DFT results

| formula | case | functional | remark | stable charge across the gap of orthorhombic Hf0.5Zr0.5O2 [e] |
|---|---|---|---|---|
| Zr on Si's site near the interface of orthorhombic Hf0.5Zr0.5O2(100) on amorphous SiO2 | 2.0 Å into the amorphous SiO2 from interface 1, at a site bonded to 4 O | HSE06 | one site in one model; shallow levels aren't counted | 0.00 |